Simulation summary

* Pt2RhIn (P4/mmm): r2SCAN bulk modulus 218 GPa
* Ti5Te4 (No. 87): r2SCAN bulk modulus 40 GPa
* CuIr2O6 (No. 136): r2SCAN bulk modulus 242 GPa
* Mo8Cr (No. 139): r2SCAN bulk modulus 245 GPa